DFT results

formula & space group & theory & enthalpy of formation [eV/atom] & observed \\
\hline
Mg$_2$SrO$_3$ & Cmcm & DFT-r2SCAN & -2.90 & - \\
TiSn2As4 & P3m1 & r2SCAN+rVV10 & -0.30 & - \\
Co$_7$Ge$_3$ & C2/m & DFT-r2SCAN & 0.01 & - \\
Co$_2$MnMo & Cmcm & DFT-r2SCAN & -0.04 & - \\
Sc$_2$SbS$_5$ & C2/m & r2SCAN+rVV10 & -1.43 & - \\
PdAg$_3$YO$_4$ & R3 & DFT-r2SCAN & -1.25 & - \\
ZrBaO$_2$ & P4mm & DFT-r2SCAN & -2.95 & - \\
InSe & C2/m & r2SCAN+rVV10 & -0.63 & InSe (phase not stated): formation enthalpy = -28 kcal/mol (298 K) \\
Ni$_3$Mo$_4$Si$_5$ & Amm2 & DFT-r2SCAN & -0.40 & - \\
Y2MoN3 & C2/m & DFT-r2SCAN & -1.51 & - \\
MoNbZrN$_5$ & P2$_1$/c & DFT-r2SCAN & -0.99 & - \\
Tc$_4$TaZr$_3$C$_4$ & Pma2 & DFT-PBEsol & -0.53 & - \\
delafossite LaCuO2 & R-3m & r2SCAN+rVV10 & -2.50 & - \\
MoSn$_2$Te$_5$ & P312 & r2SCAN+rVV10 & -0.24 & - \\
ZrTa2O6 & Pbcn & DFT-HSE06 & -2.96 & - \\
BiFeInTe4 & P21/c & r2SCAN+rVV10 & -0.19 & - \\